DFT results

With r2SCAN meta-GGA, we obtain for an O atom (bonded to 1 In and 2 Ga; 3.69 Å from the defect) at interstitial H (charge -1; as a hydroxyl; nearest metals Ga at 2.1 Å, Ga at 2.3 Å, In at 2.4 Å, Zn at 2.7 Å and Zn at 3.2 Å) in In-Ga-Zn oxide (amorphous, 2:3:1 metal atomic ratio) (remark: such values missed their lab check; a learned potential made the glass; the structure isn't a minimum in HSE06; metals trap two of the electrons, and in HSE06 such forms are almost never as stable as charge +1) a C_Q(¹⁷O) of 5.40 MHz and an EFG asymmetry parameter η of 0.54.

With LAK on r2SCAN geometries, we obtain for an O atom (bonded to 3 In and 1 Ga; 2.61 Å from the defect) at an O vacancy holding one H (charge -1; as H on metal; the missing O was bonded to 1 In and 2 Ga; nearest metals Ga at 1.7 Å, Ga at 1.9 Å, In at 1.9 Å, In at 3.2 Å and In at 3.3 Å) in a-In-Ga-O (cation ratio In:Ga = 2:1) (remark: such values missed their lab check; a learned potential made the glass; it may ionize in a larger cell; metals trap two of the electrons, and in HSE06 such forms are almost never as stable as charge +1) a C_Q(¹⁷O) of -3.05 MHz.

Calculations on an O atom (bonded to 2 Ga and 1 Zn; to 2 Ga and 2 Zn without the defect; 3.23 Å from the defect) at an O vacancy (charge +2; the missing O was bonded to 2 Ga and 2 Zn; nearest metals Zn at 2.1 Å, Ga at 2.5 Å, Zn at 2.5 Å, Ga at 3.3 Å and Ga at 3.3 Å) in In-Ga-Zn oxide (amorphous, 1:3:6 metal atomic ratio) with LAK on r2SCAN geometries (remark: such values missed their lab check; a learned potential made the glass; includes a lasting rearrangement of the glass) yield a C_Q(¹⁷O) of 4.81 MHz.

Calculations on an O atom (bonded to 2 Ga and 1 Zn; 2.86 Å from the defect) at an O vacancy with one H 2.1 Å away (charge -1; as H on metal; the missing O was bonded to 3 Ga; the metals nearest to the vacant site are Ga at 1.5 Å, Ga at 1.6 Å, Ga at 2.1 Å, Ga at 3.2 Å and Zn at 3.3 Å) in a-Ga-Zn-O (cation ratio Ga:Zn = 5:1) with HSE06 on r2SCAN geometries (remark: such values missed their lab check; a learned potential made the glass; metals trap two of the electrons) yield a C_Q(¹⁷O) of 6.22 MHz.

With HSE06 on r2SCAN geometries, we obtain for an O atom (bonded to 3 In and 1 Zn at 2.02 to 2.37 Å) in a-In-Zn-O (cation ratio In:Zn = 1:1) (defect-free, melt-quenched sample 6) (remark: such values missed their lab check; a learned potential made the glass) a C_Q(¹⁷O) of 3.32 MHz.

With r2SCAN meta-GGA, we obtain for an O atom (bonded to 1 In and 2 Ga; 3.73 Å from the defect) at an O vacancy holding two H (charge +2; as one H on metal and a hydroxyl; the missing O was bonded to 3 Ga; nearest metals Ga at 1.8 Å, Ga at 2.1 Å, Ga at 2.1 Å, Ga at 3.1 Å and Ga at 3.6 Å) in a-In-Ga-O (cation ratio In:Ga = 1:5) (remark: such values missed their lab check; a learned potential made the glass) a C_Q(¹⁷O) of 5.98 MHz and an EFG asymmetry parameter η of 0.33.

Calculations on an O atom (bonded to 4 In; 3.80 Å from the defect) at interstitial H (charge -1; as H on metal; nearest metals Zn at 1.7 Å, In at 1.8 Å, Ga at 2.8 Å, In at 3.3 Å and In at 3.4 Å) in amorphous In-Ga-Zn oxide (In:Ga:Zn = 4:1:1) with LAK on r2SCAN geometries (remark: such values missed their lab check; a learned potential made the glass; usually not the lowest form at this charge) yield a C_Q(¹⁷O) of -1.91 MHz.

With HSE06 on r2SCAN geometries, we obtain for an O atom (bonded to 3 In and 1 Zn at 1.97 to 2.34 Å) in In-Ga-Zn oxide (amorphous, 3:1:1 metal atomic ratio) (defect-free, melt-quenched sample 6) (remark: such values missed their lab check; a learned potential made the glass) a C_Q(¹⁷O) of -1.49 MHz.

With LAK on r2SCAN geometries, we obtain for an O atom (bonded to 2 In and 1 Ga; 2.67 Å from the defect) at interstitial H (charge -1; as H on metal; nearest metals Ga at 1.6 Å, In at 1.9 Å, Ga at 2.9 Å, Ga at 3.3 Å and In at 3.6 Å) in a-In-Ga-O (cation ratio In:Ga = 1:2) (remark: such values missed their lab check; a learned potential made the glass; usually not the lowest form at this charge) a C_Q(¹⁷O) of 4.10 MHz.

Calculations on an O atom (bonded to 1 In and 3 Zn; 3.27 Å from the defect) at interstitial H (charge -1; as H on metal; nearest metals Zn at 1.6 Å, In at 2.0 Å, In at 3.3 Å, In at 3.3 Å and Zn at 3.4 Å) in In-Ga-Zn oxide (amorphous, 5:1:6 metal atomic ratio) with HSE06 on r2SCAN geometries (remark: such values missed their lab check; a learned potential made the glass; usually not the lowest form at this charge) yield a C_Q(¹⁷O) of 2.27 MHz.

Calculations on an O atom (bonded to 1 Ga and 3 Zn; 2.71 Å from the defect) at interstitial H (charge -1; as H on metal; nearest metals Zn at 1.7 Å, Zn at 1.8 Å, Zn at 2.9 Å, Zn at 3.0 Å and Ga at 3.1 Å) in amorphous Ga-Zn oxide (Ga:Zn = 1:5) with HSE06 on r2SCAN geometries (remark: such values missed their lab check; a learned potential made the glass; usually not the lowest form at this charge) yield a C_Q(¹⁷O) of 3.43 MHz.

Calculations on an O atom (bonded to 4 In; 3.93 Å from the defect) at interstitial H (charge +1; as a hydroxyl; nearest metals Zn at 2.3 Å, Zn at 2.4 Å, In at 2.7 Å, Zn at 2.9 Å and In at 2.9 Å) in a-In-Zn-O (cation ratio In:Zn = 2:1) with r2SCAN meta-GGA (remark: such values missed their lab check; a learned potential made the glass) yield a C_Q(¹⁷O) of -2.47 MHz and an EFG asymmetry parameter η of 0.74.

Calculations on an O atom (bonded to 3 Ga and 1 Zn; to 2 Ga and 1 Zn without the defect; 3.21 Å from the defect) at interstitial H (charge +1; as a hydroxyl; nearest metals Ga at 2.3 Å, Ga at 2.4 Å, Ga at 2.7 Å, Ga at 3.0 Å and Ga at 3.0 Å) in In-Ga-Zn oxide (amorphous, 1:4:1 metal atomic ratio) with r2SCAN meta-GGA (remark: such values missed their lab check; a learned potential made the glass) yield a C_Q(¹⁷O) of -3.42 MHz and an EFG asymmetry parameter η of 0.33.

Calculations on an O atom (bonded to 2 In and 2 Zn; 3.86 Å from the defect) at interstitial H (charge +1; as a hydroxyl; nearest metals Zn at 2.4 Å, Zn at 2.4 Å, Zn at 2.5 Å, Zn at 2.6 Å and In at 2.6 Å) in amorphous In-Zn oxide (In:Zn = 1:2) with r2SCAN meta-GGA (remark: such values missed their lab check; a learned potential made the glass) yield a C_Q(¹⁷O) of 2.40 MHz and an EFG asymmetry parameter η of 0.15.

With HSE06 on r2SCAN geometries, we obtain for an O atom (bonded to 3 Ga; 3.76 Å from the defect) at an O vacancy holding one H (charge -1; as H on metal; the missing O was bonded to 3 Ga; nearest metals Ga at 1.9 Å, Ga at 1.9 Å, Ga at 2.0 Å, Ga at 2.6 Å and Ga at 3.2 Å) in Ga₂O₃ with an amorphous structure (remark: such values missed their lab check; a learned potential made the glass; metals trap two of the electrons) a C_Q(¹⁷O) of 4.69 MHz.

Calculations on an O atom (bonded to 1 Ga and 2 Zn; to 1 Ga and 3 Zn without the defect; 2.48 Å from the defect) at an O vacancy holding one H (charge -1; as H on metal; the missing O was bonded to 2 Ga and 1 Zn; nearest metals Ga at 1.7 Å, Zn at 2.0 Å, Ga at 2.5 Å, Zn at 3.0 Å and Ga at 3.1 Å) in a-Ga-Zn-O (cation ratio Ga:Zn = 2:1) with HSE06 on r2SCAN geometries (remark: such values missed their lab check; a learned potential made the glass; metals trap two of the electrons) yield a C_Q(¹⁷O) of 5.95 MHz.

Calculations on an O atom (bonded to 3 In and 1 Zn; 3.92 Å from the defect) at an O vacancy (charge 0; the missing O was bonded to 2 Ga and 1 Zn; nearest metals Ga at 1.3 Å, Zn at 1.9 Å, Ga at 2.7 Å, Zn at 2.8 Å and In at 3.4 Å) in In-Ga-Zn oxide (amorphous, 2:1:2 metal atomic ratio) with LAK on r2SCAN geometries (remark: such values missed their lab check; a learned potential made the glass; includes a lasting rearrangement of the glass) yield a C_Q(¹⁷O) of -1.74 MHz.

Calculations on an O atom (bonded to 1 In and 3 Ga; 3.90 Å from the defect) at interstitial H (charge +1; as a hydroxyl; nearest metals Ga at 2.4 Å, In at 2.6 Å, In at 2.6 Å, In at 2.7 Å and In at 2.9 Å) in amorphous In-Ga oxide (In:Ga = 1:1) with LAK on r2SCAN geometries (remark: such values missed their lab check; a learned potential made the glass) yield a C_Q(¹⁷O) of 3.23 MHz.

Calculations on an O atom (bonded to 1 In and 2 Ga at 1.83 to 2.11 Å) in amorphous In-Ga-Zn oxide (In:Ga:Zn = 3:2:1) (defect-free, quenched sample 6) with HSE06 on r2SCAN geometries (remark: such values missed their lab check; a learned potential made the glass) yield a C_Q(¹⁷O) of 5.13 MHz.

Calculations on an O atom (bonded to 2 Ga and 1 Zn at 1.86 to 1.89 Å) in a-Ga-Zn-O (cation ratio Ga:Zn = 1:2) (defect-free, melt-quenched sample 6) with r2SCAN meta-GGA (remark: such values missed their lab check; a learned potential made the glass) yield a C_Q(¹⁷O) of 4.51 MHz and an EFG asymmetry parameter η of 0.38.

Calculations on an O atom (bonded to 3 In; to 4 In without the defect; 2.98 Å from the defect) at an O vacancy holding one H (charge -1; as H on metal; the missing O was bonded to 2 In and 2 Zn; nearest metals Zn at 1.7 Å, Zn at 2.0 Å, In at 2.1 Å, In at 2.1 Å and In at 3.1 Å) in In-Ga-Zn oxide (amorphous, 1:1:2 metal atomic ratio) with LAK on r2SCAN geometries (remark: such values missed their lab check; a learned potential made the glass; it may ionize in a larger cell; metals trap two of the electrons, and in HSE06 such forms are almost never as stable as charge +1) yield a C_Q(¹⁷O) of 5.18 MHz.

Calculations on an O atom (bonded to 3 In and 1 Zn; 2.78 Å from the defect) at an O vacancy with one H 3.4 Å away (charge -1; as H on metal; the missing O was bonded to 3 In and 1 Ga; the metals nearest to the vacant site are Ga at 1.5 Å, Zn at 1.9 Å, Ga at 2.2 Å, Zn at 3.2 Å and Ga at 3.3 Å) in InGaZnO₄ with an amorphous structure with HSE06 on r2SCAN geometries (remark: such values missed their lab check; a learned potential made the glass; metals trap two of the electrons, and in HSE06 such forms are almost never as stable as charge +1) yield a C_Q(¹⁷O) of 1.65 MHz.

With r2SCAN meta-GGA, we obtain for an O atom (bonded to 3 In and 1 Zn at 2.07 to 2.20 Å) in a-In-Zn-O (cation ratio In:Zn = 5:1) (defect-free, melt-quenched sample 3) (remark: such values missed their lab check; a learned potential made the glass) a C_Q(¹⁷O) of 2.62 MHz and an EFG asymmetry parameter η of 0.46.

With LAK on r2SCAN geometries, we obtain for an O atom (bonded to 2 Ga and 1 Zn; 3.69 Å from the defect) at interstitial H (charge -1; as H on metal; nearest metals Zn at 1.7 Å, Zn at 1.8 Å, Zn at 2.3 Å, Zn at 2.4 Å and Zn at 2.7 Å) in amorphous Ga-Zn oxide (Ga:Zn = 1:1) (remark: such values missed their lab check; a learned potential made the glass; usually not the lowest form at this charge; includes a lasting rearrangement of the glass) a C_Q(¹⁷O) of 5.07 MHz.